r2SCAN with spin–orbit coupling gives holes in CaC4O4 in I41/amd a Seebeck coefficient at 900 K and a carrier concentration of 1e+18 cm⁻³ of 844 μV/K, a Seebeck coefficient at 900 K and a carrier concentration of 1e+19 cm⁻³ of 645 μV/K, a Seebeck coefficient at 900 K and a carrier concentration of 1e+20 cm⁻³ of 447 μV/K and a Seebeck coefficient at 900 K and a carrier concentration of 1e+21 cm⁻³ of 247 μV/K. r2SCAN with spin–orbit coupling predicts that n-type carriers in In2 S3 Se1 Zn1 in P2/m has a Seebeck coefficient at 900 K and a carrier concentration of 1e+18 cm⁻³ of -533 μV/K, a Seebeck coefficient at 900 K and a carrier concentration of 1e+19 cm⁻³ of -345 μV/K, a Seebeck coefficient at 900 K and a carrier concentration of 1e+20 cm⁻³ of -205 μV/K and a Seebeck coefficient at 900 K and a carrier concentration of 1e+21 cm⁻³ of -100 μV/K.